With MACE-MPA-0 (machine-learned potential), we obtain for tetragonal O4SnV [P-421m] (periodic 2/2 multilayer) a G_Hill of 87.19 GPa, a Young's modulus E in the Hill approximation of 228.5 GPa, a VRH Poisson's ratio of 0.311, a longitudinal wave speed cL in a polycrystal of 7.479 km/s, a polycrystalline shear wave velocity of 3.920 km/s and an elastic-constant Debye temperature TD of 580.1 K. With PET-MAD-S 1.6 (machine-learned potential), we obtain for CaMgNbN3 [C2] an enthalpy of formation of -1.3 eV per atom. Calculations on tetragonal FeNi2Ta [P4/mmm] with DFT-LDA yield an average volume per atom of 11 Å³ per atom. With vdW-DF2, we obtain for tetragonal Co4CuMnSn2 [P4/mmm] (periodic 2/2 multilayer) an average volume per atom of 15 Å³ per atom. Calculations on tetragonal CCa6Mg2N [P4/mmm] (periodic 1/1 multilayer) with HSE06 hybrid DFT yield an average volume per atom of 26 Å³ per atom. With r2SCAN meta-GGA, we obtain for tetragonal Ni2Sc3Ti [P4/mmm] an enthalpy of formation of -0.3 eV per atom. With HSE06 hybrid DFT, we obtain for triclinic SSeSn2 [P-1] (periodic 4/4 multilayer) a computed energy gap of 0.7 eV. With BLYP, we obtain for rhombohedral Bi2Ru3Ti2 [R3m] (remark: doubtful: it includes the strain energy of another functional's geometry) an enthalpy of formation of -0.1 eV per atom. Calculations on orthorhombic Pd5Pt5Ru2 [Pmma] (periodic 2/2 multilayer) with r2SCAN meta-GGA yield an average distance between Pd and its 12 nearest neighbours of 2.765 angstrom. With SCAN, we obtain for cubic PtSi2 [Fm-3m] (remark: doubtful: it includes the strain energy of another functional's geometry) an enthalpy of formation of -0.6 eV per atom. With PBEsol+DMFT, we obtain for cubic CoNi3S4 [P-43m] a highest long-lived on-site d-electron moment in the paramagnetic (PM) phase of 0.362 μ_B, a maximum short-time (τ = 0) d-shell moment of 1.527 μ_B and a quasiparticle mass enhancement of 1.387. With RS-DDH, we obtain for tetragonal STeZn2 [I-42d] a computed energy gap of 2.3 eV. Experimentally, ZnS0.5Te0.5 (alloy) has a band gap of 2.36 eV. With r2SCAN meta-GGA, we obtain for magnesium metasilicate post-perovskite [Cmcm] an a-axis lattice constant of 2.684 angstrom, a length of lattice vector b of 9.080 angstrom, a unit cell dimension c of 6.650 angstrom, a density ρ of 4.114 g/cc, an average nearest-neighbor distance ⟨dNN⟩ of 1.843 angstrom and an average distance between Si and its 6 nearest neighbours of 1.800 angstrom. As measured, MgSiO3 (enstatite, Pbca) has a density of 3.209 g/cm³ (298 K, specific gravity). Calculations on hexagonal AuCuTi [P6/mmm] (periodic 1/1 multilayer) with DFT (PBEsol) yield an enthalpy of formation of -0.2 eV per atom. Calculations on Ti4Zn2ON [Amm2] (1 + 1 superlattice) with SG4 yield an electronic DOS in a window of about ±0.4 eV centered on the Fermi energy of 0.602 states/eV per atom. Calculations on orthorhombic AuFeNiPd3 [Pmma] (periodic 2/2 multilayer) with EAM (force field) yield a bulk modulus of 175 GPa.